r²SCAN on r²SCAN+rVV10 geometries run on substrate-free ZrO₂ film 6 cation layers thick, cut parallel to the (100) plane of the monoclinic P21/c crystal, 28 Å² surface cell, 1 HCl added to each of the top and bottom faces (remark: not checked against measurements; sensitive to the arrangement of H) finished: magnitude of the difference between its faces' vacuum levels = 0.00 eV
RPBE on rescaled r²SCAN geometries run on Ru2Al3 [I4/mmm], N migration by the interstitial mechanism (remark: not checked against measurements; reaching this path from the most stable site may cost more) finished: migration barrier for diffusion in three dimensions (without zero-point energy) = 2.08 eV, migration barrier for diffusion in three dimensions (with zero-point energy from r2SCAN) = 2.05 eV
HSE06 ΔSCF on r²SCAN+rVV10 geometries run on surface-hydroxylated m-HfO₂(1̄11) (2.3 OH_t and 2.3 OH_br per nm²), surface O atom (bonded to H and 2 Hf; donating an H bond to O; 0.6 Å below the surface's top heavy atom; one of 3 alike) (remark: its lab check passed, but had no case like this) finished: core-level O 1s binding energy (from the vacuum level, calibrated to one measured line) = 536.22 eV, core-level O 1s binding-energy shift (relative to the substrate's own line) = 1.02 eV
PBE0-D3(BJ) on r²SCAN+rVV10 geometries run on a-SiOCN containing 11 at.% H (Si₄₀O₄₀N₁₈C₁₀H₁₄ cell), reaction Si-O + HF → Si-F + H-O of one molecule with one Si-O bond, one representative bond, r = 1.66 Å, attacked atom Si (neighbors O ×2, N ×1, C ×1), leaving atom O (neighbors Si ×2, bond angle 120°) (remark: not checked against measurements; the glass is a bond-switching model) finished: energy of the molecule beside the bond before it reacts (relative to the free gas and the empty glass) = -0.43 eV
ωB97M-V/SMD//B3LYP-D4 with no outer waters and a literature proton hydration energy run on ionization of neutral MoO₂(C₂H₃O₂)(OH)(H₂O)₂ in water yielding the MoO₃(C₂H₃O₂)⁻ anion, H⁺ and 2 H₂O, ligand, in any protonation state: acetate (remark: this method missed its lab check; the method's mean absolute error on like measurements is 4.1 log units) finished: pKa at 25 °C = -2.7, standard Gibbs energy of reaction at 25 °C = -15.2 kJ/mol
transition-state theory on rev-vdW-DF2//r²SCAN+rVV10 run on pristine TiN(100), reaction MoF6 → MoF5* + F* at a full inhibitor layer of butylphosphonic acid (bound by BuPO3H2 → PC4H10O3* + ½ H2; 5.6 per nm²), A = 1.78 nm², P = 10 Pa (remark: not checked against measurements; from a constrained structure, not a true saddle; its electronic state is in doubt; the adsorbed precursor is ionized, so this holds only at about one per cell; the final products' energy is unknown; with estimated vibrations) finished: log10 of the net rate per site in s⁻¹, ignoring competing reactions (250 °C) = -57.6, log10 of the net rate per site in s⁻¹, ignoring competing reactions (400 °C) = -44.9, log10 of the net rate per site in s⁻¹, ignoring competing reactions (550 °C) = -36.8
r²SCAN with semicore states run on InGaZnO₄ (amorphous, low density, 5.24 g/cm³), O atom (bonded to 3 In and 1 Ga at 1.84 to 2.34 Å), non-defective cell, melt-quench realization 8 (remark: such values missed their lab check; a learned potential made the glass) finished: quadrupole coupling C_Q of ¹⁷O = -2.21 MHz
r²SCAN + T-matrix and Boltzmann transport run on wurtzite AlN [P63mc], P on N's site, charge +1, 1 unpaired electron, no free-carrier scattering, 1e20 defects/cm³, averaged over directions (remark: this method missed its lab check on dopants that give free carriers; the defect's scattering is probably a little low; leaves out scattering by the defect's spin or reorientation) finished: lattice thermal conductivity at 300 K (with only the defect's force-constant change) = 118 W/(m K)
ωB97M-V//ωB97X-D3(BJ) run on gas-phase dissociation tBu-dad⁻ → (CH3)2CNCHCHNC(CH3)3⁻ + CH3, parent molecule: 1,4-di-tert-butyl-1,4-diazabutadiene (remark: not checked against measurements) finished: dissociation energy at 0 K = 1.86 eV
RPBE on r²SCAN+rVV10 geometries run on 1H-WSe₂ monolayer, free-standing, with two side-by-side Se vacancies in the upper Se plane and one Co atom (remark: not checked against measurements; assumes that the spin changes freely) finished: barrier to pass through the sheet from where it lands (from above) = 2.86 eV, barrier to pass through the sheet from where it lands (from below) = 0.98 eV
r2SCAN meta-GGA run on Si, substitutional technetium impurity (Tc_Si), most stable geometry for each charge state finished: relaxation volume (charge +1, Fermi level at the valence band top) = 3.0 Å³, relaxation volume (charge +1, Fermi level at the conduction band bottom) = 0.2 Å³, slope of the formation energy with tensile biaxial strain in the (001) plane (charge +1, Fermi level at the valence band top) = -23 meV/%, slope of the formation energy with tensile strain under uniaxial stress along [110] (charge +1, Fermi level at the valence band top) = -11 meV/%
r²SCAN+rVV10 run on polar orthorhombic (Pca21) HfO2 with Ti on 6.25% of the cation sites, clamped to the polar phase's (001) plane at -3% biaxial strain, in its own lowest orientation, one quasi-random Hf30Ti2O64 cell (remark: not checked against measurements) finished: shortest edge of the pseudocubic cell = 4.849 Å, middle edge of the pseudocubic cell = 5.065 Å, longest edge of the pseudocubic cell = 5.273 Å
transition-state theory on r²SCAN+rVV10 run on a-SiO₂ with an OH site density of 4.1 sites/nm², reaction Mo(cht)(CO)3 → Mo(cht)(CO)2* + CO (Mo(cht)(CO)3 = tricarbonyl(cycloheptatriene)molybdenum) at a full inhibitor layer of butylphosphonic acid (bound by BuPO3H2 + OH* → PC4H10O3* + H2O; 3.4 per nm²), less one molecule per cell,, A = 1.45 nm², P = 10 Pa (remark: not checked against measurements; a spectator ligand has slipped on or left its metal; from a constrained structure, not a true saddle; one patch of a glass that a learned potential made; the slab has a lower form; with estimated vibrations) finished: log10 of the prefactor of the reaction from the adsorbed state in s⁻¹ (250 °C) = 12.8, log10 of the rate constant of the reaction from the adsorbed state in s⁻¹ (250 °C) = -7.8
RPBE//rev-vdW-DF2 run on bond-breaking step that turns adsorbed CH₃C(CH₃)NCH into adsorbed CH₃C(CH₃)NC plus hydrogen adatom on Ni/Si-terminated NiSi(111) finished: activation barrier from the adsorbed reactant = 1.61 eV
HSE06 hybrid DFT run on HfO₄Zr [Pc], substitutional tungsten impurity at the hafnium site (W_Hf), atomically ordered alloy, global-minimum geometry for each charge state q (remark: not checked against measurements) finished: change in formation energy at a hydrostatic volume change of -1.5% (charge +2, Fermi level at the valence band top) = -86 meV, change in formation energy at a hydrostatic volume change of +1.5% (charge +2, Fermi level at the valence band top) = 55 meV, change in formation energy at -2% biaxial strain in the (001) plane (charge +2, Fermi level at the valence band top) = -140 meV, change in formation energy at -1% strain under uniaxial stress along [100] (charge +2, Fermi level at the valence band top) = 42 meV, change in formation energy at +1% strain under uniaxial stress along [100] (charge +2, Fermi level at the valence band top) = -55 meV
harmonic transition-state theory on r²SCAN+rVV10//rev-vdW-DF2 run on bond scission of adsorbed SiF₃ that gives SiF₂* and F* on molybdenum (110) (remark: the same calculation in rev-vdW-DF2 missed its lab check on barriers) finished: log10 of the forward rate constant in s⁻¹ (200 °C) = 6.5, log10 of the forward rate constant in s⁻¹ (300 °C) = 7.6, log10 of the forward rate constant in s⁻¹ (400 °C) = 8.4, log10 of the backward rate constant in s⁻¹ (300 °C, per site at unit coverages) = 9.1
optB88-vdW//PBE0-D3(BJ) run on gas-phase reaction Al(CH3CH(CH2)CH3)2I → AlI + CH3CH(CH3)CH2CH2CH(CH3)CH3 (remark: not checked against measurements) finished: reaction enthalpy at 298 K = 82.6 kJ/mol
DFT-LDA run on Sn-doped polar orthorhombic Hf₀.₅Zr₀.₅O₂ (Pca2₁) with Sn on 12.5% of cation sites, zero stress, single Hf₁₄Zr₁₄Sn₄O₆₄ SQS, single domain, axis 1 ∥ long axis, axis 3 ∥ P (fluorite reference) (remark: not checked against measurements) finished: elastic constant C11 = 364 GPa, elastic constant C22 = 395 GPa, elastic constant C33 = 376 GPa, elastic constant C23 = 128 GPa, elastic constant C13 = 103 GPa, elastic constant C12 = 148 GPa
LAK + Boltzmann transport with a constant mean free path run on AuCaIn₂ [Cmcm], structure optimized with r2SCAN, axes chosen so that b > c > a (remark: the same calculation in r2SCAN missed its lab check) finished: apparent carrier density from the size of the mean Hall coefficient at 295 K = 3.98 ×10²² cm⁻³, Hall mobility at 295 K per nm of mean free path = 0.761 cm²/(V s)
binary-encounter-Bethe (BEB) theory on Hartree-Fock orbitals with an ωB97M-V threshold run on gaseous SnH3(SiMe3), name: trihydrido(trimethylsilyl)tin (remark: not checked against measurements) finished: total electron-impact ionization cross section at 70 eV = 17.1 Å², total electron-impact ionization cross section at 100 eV = 16.1 Å², total electron-impact ionization cross section at 200 eV = 12.2 Å², total electron-impact ionization cross section at 500 eV = 6.90 Å², total electron-impact ionization cross section at 1000 eV = 4.12 Å²
HSE06 on r²SCAN geometries run on amorphous Ga-Zn mixed oxide with a molar Ga-to-Zn ratio of 1:5, Zn atom (neighbours O at 1.93, 1.96, 2.00 and 2.03 Å; nearest metal Zn at 2.91 Å; 5.93 Å from the defect) at an O vacancy holding one H (charge 0; as H on metal; the missing O was bonded to 1 Ga and 2 Zn; nearest metals Ga at 1.6 Å, Zn at 2.1 Å, Zn at 2.9 Å, Zn at 3.1 Å and Zn at 3.5 Å) (remark: not checked against measurements; a learned potential made the glass; the isotropic part lacks core polarization; this form is never the stable one in HSE06) finished: isotropic ⁶⁷Zn hyperfine coupling = 5.4 MHz, principal ⁶⁷Zn hyperfine value (smallest in size) = 5.1 MHz, principal ⁶⁷Zn hyperfine value (middle in size) = 5.3 MHz, principal ⁶⁷Zn hyperfine value (largest in size) = 5.8 MHz
r²SCAN+rVV10 run on a-SiBCN containing 8 at.% H (Si₂₈B₂₄N₅₄C₈H₁₀ cell), reaction Si-N + NH3 → Si-NH2 + H-N of one molecule with one Si-N bond, in the absence of the molecule, at one typical unreacted 1.75 Å bond, where the Si to be attacked has 4 N ligands and the leaving N binds 3 Si at 99° and 125° to that bond (remark: the glass is a bond-switching model) finished: Bader charge of the attacked Si = 3.11 e, Bader charge of the leaving N = -2.32 e
DFT (PBEsol) run on polar orthorhombic (Pca21) ZrO₂ with La on 6.25% of the cation sites and Nb on 6.25% of the cation sites, (001) growth plane, -2% biaxial strain, disorder represented by a single quasi-random Zr₂₈La₂Nb₂O₆₄ supercell (remark: not checked against measurements) finished: lattice constant a = 5.172 Å, lattice constant b = 4.985 Å, lattice constant c = 5.180 Å
transition-state theory on rev-vdW-DF2//r²SCAN+rVV10 (no better than guessing on published processes) run on TiN(111) with a full O layer on the sites of the next N layer and one third of the O terminated by H, versus amorphous SiO₂ (4.1 OH/nm²), initial uptake of MoCl5 after the inhibitor butylphosphonic acid (100 Pa; a full layer wherever it stays), P_prec = 10 Pa (remark: this method missed its lab check on sticking probabilities; first steps on ideal surfaces, not a film's selectivity; one patch of a glass that a learned potential made; the slab has a lower form; this approach missed its lab check on selectivity; uptake on SiO2 is rough; uptake on oxidised TiN is rough) finished: log10 of the uptake rate on oxidised TiN over that on SiO2 (250 °C) = 5.7, log10 of the uptake rate on oxidised TiN over that on SiO2 (400 °C) = 5.4, log10 of the uptake rate on oxidised TiN over that on SiO2 (550 °C) = 5.1